Simulation summary

Sr2TeS (P4/mmm)
functional: vdW-DF3-opt1
ΔE_mix vs. Fm-3m SrS and Fm-3m SrTe: 99.75 meV/atom